DFT results

According to DFT-PBEsol, AgSbSn2 (P4/mmm) has a cell volume per atom of 24 Å^3/atom.

At the DFT (LDA) level, As2F2O6Ti (P-3m1) (remark: doubtful: it relaxed to a cell whose proportions differ from the given one's by over 8%) shows a cell volume per atom of 13 Å^3/atom.

According to DFT-PBEsol, Cs2PbSb2 (Ibam) has a cell volume per atom of 47 Å^3/atom.

According to vdW-DF3-opt1, AuBaGaSr (R3m) has a cell volume per atom of 36 Å^3/atom.

At the DFT-PBEsol level, BeS2Zn (I-42d) shows a cell volume per atom of 16 Å^3/atom.

According to PET-OMat-S (machine-learned potential), MgPd2Pt (P4/mmm) ((001) in-plane biaxial strain of -2%) has a cell volume per atom of 15 Å^3/atom.

According to DFT-PBEsol, Al6CuTa (P4/mmm) has a cell volume per atom of 15 Å^3/atom.

At the rev-vdW-DF2 level, PdAgSn4 (P4/mmm) shows a cell volume per atom of 26 Å^3/atom.

At the DFT (r2SCAN) level, CoPt8 (I4/mmm) shows a cell volume per atom of 15 Å^3/atom.

According to HSE12, AlAuPt2 (P4/mmm) has a cell volume per atom of 15 Å^3/atom.

According to DFT (LDA), ordered Hf0.5Zr0.5S2 (P2/m) has a cell volume per atom of 21 Å^3/atom.

At the PET-OMat-S (machine-learned potential) level, InAlN2 (P3m1) (-0.75% uniaxial strain along [0001]) shows a cell volume per atom of 13 Å^3/atom.